{"formula": "SiHMe3 adsorbed on bare monoclinic HfO2(001)", "case": "associative (non-dissociative) adsorption at 0.95 nm⁻²", "xc": "r2SCAN+rVV10", "remark": "the surface is metastable, as it has a lower form; at best metastable, as a reacted form is lower in r2SCAN+rVV10", "shortest bond from adsorbate Si to surface Hf [Å]": 3.25, "shortest bond from adsorbate H to surface Hf [Å]": 2.14, "largest change in Si-H bond length on adsorption [Å]": 0.048, "largest change in Si-C bond length on adsorption [Å]": -0.015}